Computed values

r²SCAN gives a Pt-on-Si substitution (Pt_Si) in β-silicon nitride (P63/m, no. 176) (net magnetization 1 μB (q = +1), 0 μB (q = 0)) (remark: such values missed their lab check) an emission bandwidth at 0 K for electron capture by a center of charge +1 of 0.47 eV.

r²SCAN gives the Ti interstitial (Ti_i) in monoclinic hafnium oxide (P21/c, no. 14) (net magnetization 0 μB (q = 0), 1 μB (q = -1)) (remark: the spin is unsure; a lower electronic state was found; the host also self-traps holes; such values missed their lab check) a spectral width of the emission at T = 0 K (h⁺ capture, initial q = -1) of 0.40 eV.

HSE gives a Re-on-Ga substitution (Re_Ga) in wurtzite gallium nitride (P63mc, no. 186) (net magnetization 0 μB (q = +4), 1 μB (q = +3)) (remark: an unsure charge correction; such values missed their lab check) an emission bandwidth at 0 K for electron capture by a center of charge +4 of 0.44 eV.

DD-r2SCAN gives a Si vacancy defect complexed with a F-on-C substitution (Vac_Si–F_C) in 4H-silicon carbide (P63mc, no. 186) (C_h–Si_k site pair, total magnetization 1 μ_B (q = 0) and 0 μ_B (q = -1)) (remark: such values missed their lab check) an emission bandwidth at 0 K for electron capture by a center of charge 0 of 0.43 eV and a spectral width of the emission at T = 0 K (h⁺ capture, initial q = -1) of 0.39 eV.

r²SCAN predicts that the Cu interstitial (Cu_i) in diamond cubic silicon (Fd-3m, no. 227) (net magnetization 0 μB (q = +1), 1 μB (q = 0)) (remark: depends on the cell's size; such values missed their lab check) has an emission bandwidth at 0 K for electron capture by a center of charge +1 of 0.04 eV and a spectral width of the emission at T = 0 K (h⁺ capture, initial q = 0) of 0.04 eV.

HSE gives As on Si's site next to a vacancy of O in α-quartz SiO2 (P3221) (net spin 1 μB at charge 0 and 0 μB at charge -1) (remark: such values missed their lab check) an emission bandwidth at 0 K for electron capture by a center of charge 0 of 0.61 eV and a spectral width of the emission at T = 0 K (h⁺ capture, initial q = -1) of 0.60 eV.